DFT results

crystal & case & functional & remark & result \\
\hline
In-Ga-Zn oxide (amorphous, 1:4:1 metal atomic ratio) & O atom (neighbours Ga at 1.83 Å (which has 4 O), Ga at 1.89 Å (4 O), Ga at 1.92 Å (4 O); 2.22 Å from the defect) at an O vacancy (charge +2; the missing O was bonded to 3 Ga; nearest metals Ga at 2.0 Å, Ga at 2.1 Å, Ga at 2.2 Å, Ga at 2.9 Å and Ga at 3.5 Å), broadening width 1 eV, energies corrected to reproduce the experimental peak in ZnO & r2SCAN with half a core hole & such values missed their lab check; a learned potential made the glass; includes a lasting rearrangement of the glass & onset of the O K-edge absorption (where the cross-section reaches 0.25 Mb) 532.79 eV; centroid of the O K-edge absorption (over 528 to 548 eV) 539.45 eV; peak energy of the O K-edge absorption (1st of 3 peaks) 534.8 eV; peak energy of the O K-edge absorption (2nd of 3 peaks) 540.6 eV; peak energy of the O K-edge absorption (3rd of 3 peaks) 543.6 eV \\
amorphous ternary oxide containing indium and zinc in a mole ratio of 1 to 3 & O atom (of a hydroxyl; neighbours Zn at 2.02 Å (which has 4 O), Zn at 2.06 Å (4 O), In at 2.20 Å (5 O); H at 0.990 Å; 0.99 Å from the defect) at interstitial H (charge +1; as a hydroxyl; nearest metals Zn at 2.4 Å, Zn at 2.4 Å, Zn at 2.6 Å, Zn at 2.6 Å and In at 2.6 Å), broadening width 1 eV, energies corrected to reproduce the experimental peak in ZnO & r2SCAN with a full core hole & such values missed their lab check; a learned potential made the glass & onset of the O K-edge absorption (where the cross-section reaches 0.25 Mb) 533.53 eV; centroid of the O K-edge absorption (over 528 to 548 eV) 539.44 eV; peak energy of the O K-edge absorption (the only peak) 538.5 eV \\
amorphous ternary oxide containing indium and zinc in a mole ratio of 2 to 1 & O atom (neighbours In at 2.11 Å (which has 5 O), In at 2.17 Å (6 O), In at 2.26 Å (5 O), Zn at 2.27 Å (5 O)), quenched structure 5, no defects, broadening of 1 eV, energy axis shifted so the ZnO peak matches experiment & r2SCAN with half a core hole & such values missed their lab check; a learned potential made the glass & onset of the O K-edge absorption (where the cross-section reaches 0.25 Mb) 530.90 eV; centroid of the O K-edge absorption (over 528 to 548 eV) 538.05 eV; peak energy of the O K-edge absorption (1st of 2 peaks) 532.7 eV; peak energy of the O K-edge absorption (2nd of 2 peaks) 538.6 eV \\
amorphous ternary oxide containing gallium and zinc in a mole ratio of 2 to 1 & O atom (neighbours Ga at 1.85 Å (which has 4 O), Ga at 1.85 Å (4 O), Zn at 2.02 Å (4 O)), quenched structure 4, no defects, broadening of 1 eV, energy axis shifted so the ZnO peak matches experiment & r2SCAN with half a core hole & such values missed their lab check; a learned potential made the glass & onset of the O K-edge absorption (where the cross-section reaches 0.25 Mb) 532.28 eV; centroid of the O K-edge absorption (over 528 to 548 eV) 539.20 eV; peak energy of the O K-edge absorption (1st of 3 peaks) 534.3 eV; peak energy of the O K-edge absorption (2nd of 3 peaks) 539.1 eV; peak energy of the O K-edge absorption (3rd of 3 peaks) 546.0 eV \\
amorphous ternary oxide containing indium and zinc in a mole ratio of 1 to 1 & O atom (neighbours Zn at 1.95 Å (which has 4 O), Zn at 1.98 Å (4 O), In at 2.17 Å (5 O), In at 2.21 Å (6 O)), quenched structure 7, no defects, broadening of 1 eV, energy axis shifted so the ZnO peak matches experiment & r2SCAN with half a core hole & such values missed their lab check; a learned potential made the glass & onset of the O K-edge absorption (where the cross-section reaches 0.25 Mb) 531.58 eV; centroid of the O K-edge absorption (over 528 to 548 eV) 538.57 eV; peak energy of the O K-edge absorption (1st of 3 peaks) 534.2 eV; peak energy of the O K-edge absorption (2nd of 3 peaks) 537.6 eV; peak energy of the O K-edge absorption (3rd of 3 peaks) 541.7 eV \\
In-Ga-Zn oxide (amorphous, 1:1:4 metal atomic ratio) & O atom (neighbours Ga at 1.89 Å (which has 4 O), Zn at 1.95 Å (4 O), Zn at 2.12 Å (5 O), Zn at 2.17 Å (4 O)), quenched structure 5, no defects, broadening of 1 eV, energy axis shifted so the ZnO peak matches experiment & r2SCAN with a full core hole & such values missed their lab check; a learned potential made the glass & onset of the O K-edge absorption (where the cross-section reaches 0.25 Mb) 532.38 eV; centroid of the O K-edge absorption (over 528 to 548 eV) 538.47 eV; peak energy of the O K-edge absorption (1st of 2 peaks) 535.5 eV; peak energy of the O K-edge absorption (2nd of 2 peaks) 537.0 eV \\
amorphous ternary oxide containing indium and zinc in a mole ratio of 1 to 5 & O atom (of a hydroxyl; neighbours Zn at 2.04 Å (which has 4 O), Zn at 2.06 Å (4 O), In at 2.47 Å (6 O); H at 0.989 Å; 0.99 Å from the defect) at interstitial H (charge +1; as a hydroxyl; nearest metals Zn at 2.4 Å, Zn at 2.4 Å, Zn at 2.5 Å, In at 2.7 Å and Zn at 2.7 Å), broadening width 1 eV, energies corrected to reproduce the experimental peak in ZnO & LAK with a full core hole on r2SCAN geometries & such values missed their lab check; a learned potential made the glass & onset of the O K-edge absorption (where the cross-section reaches 0.25 Mb) 533.20 eV; centroid of the O K-edge absorption (over 528 to 548 eV) 539.50 eV; peak energy of the O K-edge absorption (1st of 3 peaks) 535.5 eV; peak energy of the O K-edge absorption (2nd of 3 peaks) 538.7 eV; peak energy of the O K-edge absorption (3rd of 3 peaks) 547.3 eV \\
amorphous In-Ga-Zn oxide (In:Ga:Zn = 2:3:1) & O atom (neighbours Ga at 1.85 Å (which has 4 O), Zn at 2.04 Å (5 O), In at 2.10 Å (5 O)), defect-free, quenched sample 2, rearranged to a lower form, 1 eV broadening, energy scale calibrated to ZnO's measured peak & r2SCAN with a full core hole & such values missed their lab check; a learned potential made the glass & onset of the O K-edge absorption (where the cross-section reaches 0.25 Mb) 531.42 eV; centroid of the O K-edge absorption (over 528 to 548 eV) 538.40 eV; peak energy of the O K-edge absorption (1st of 3 peaks) 534.1 eV; peak energy of the O K-edge absorption (2nd of 3 peaks) 537.4 eV; peak energy of the O K-edge absorption (3rd of 3 peaks) 544.7 eV \\
amorphous InGaZnO$_{4}$ with a low mass density of 5.53 g cm⁻³ & O atom (neighbours Ga at 1.89 Å (which has 5 O), Zn at 2.02 Å (4 O), In at 2.04 Å (5 O)), quenched structure 7, no defects, broadening of 1 eV, energy axis shifted so the ZnO peak matches experiment & r2SCAN with half a core hole & such values missed their lab check; a learned potential made the glass & onset of the O K-edge absorption (where the cross-section reaches 0.25 Mb) 531.64 eV; centroid of the O K-edge absorption (over 528 to 548 eV) 538.76 eV; peak energy of the O K-edge absorption (1st of 3 peaks) 533.9 eV; peak energy of the O K-edge absorption (2nd of 3 peaks) 536.8 eV; peak energy of the O K-edge absorption (3rd of 3 peaks) 540.8 eV \\
In-Ga-Zn oxide (amorphous, 1:3:6 metal atomic ratio) & O atom (neighbours Ga at 1.85 Å (which has 4 O), Zn at 1.90 Å (4 O), Zn at 1.91 Å (4 O)), quenched structure 6, no defects, broadening of 1 eV, energy axis shifted so the ZnO peak matches experiment & r2SCAN with a full core hole & such values missed their lab check; a learned potential made the glass & onset of the O K-edge absorption (where the cross-section reaches 0.25 Mb) 532.12 eV; centroid of the O K-edge absorption (over 528 to 548 eV) 538.66 eV; peak energy of the O K-edge absorption (1st of 2 peaks) 536.9 eV; peak energy of the O K-edge absorption (2nd of 2 peaks) 546.8 eV \\
amorphous ternary oxide containing indium and gallium in a mole ratio of 2 to 1 & O atom (neighbours In at 2.04 Å (which has 4 O), In at 2.14 Å (6 O), In at 2.22 Å (6 O)), quenched structure 6 without defects, reorganized into a lower-energy form, spectrum broadened by 1 eV, energy scale aligned using the measured ZnO peak & LAK with a full core hole on r2SCAN geometries & such values missed their lab check; a learned potential made the glass & onset of the O K-edge absorption (where the cross-section reaches 0.25 Mb) 530.83 eV; centroid of the O K-edge absorption (over 528 to 548 eV) 538.20 eV; peak energy of the O K-edge absorption (1st of 3 peaks) 532.6 eV; peak energy of the O K-edge absorption (2nd of 3 peaks) 539.0 eV; peak energy of the O K-edge absorption (3rd of 3 peaks) 544.3 eV \\
Ga$_{2}$O$_{3}$ in the amorphous phase & O atom (neighbours Ga at 1.90 Å (which has 5 O), Ga at 1.90 Å (5 O), Ga at 1.95 Å (6 O)), quenched structure 8, no defects, broadening of 1 eV, energy axis shifted so the ZnO peak matches experiment & r2SCAN with half a core hole & such values missed their lab check; a learned potential made the glass & onset of the O K-edge absorption (where the cross-section reaches 0.25 Mb) 532.47 eV; centroid of the O K-edge absorption (over 528 to 548 eV) 539.65 eV; peak energy of the O K-edge absorption (1st of 3 peaks) 534.7 eV; peak energy of the O K-edge absorption (2nd of 3 peaks) 541.7 eV; peak energy of the O K-edge absorption (3rd of 3 peaks) 544.6 eV \\